At the LAK on r2SCAN geometries level, an O atom (bonded to 2 In and 1 Ga; to 3 In and 1 Ga without the defect; 3.06 Å from the defect) at an O vacancy (charge 0; the missing O was bonded to 2 In and 1 Ga; nearest metals In at 1.7 Å, In at 1.8 Å, Ga at 2.2 Å, Ga at 2.9 Å and In at 3.4 Å) in a-InGaZnO$_4$ at a low density of 5.24 g/cm³ (remark: such values missed their lab check; a learned potential made the glass) shows a NQCC C_Q for ¹⁷O of 4.56 MHz.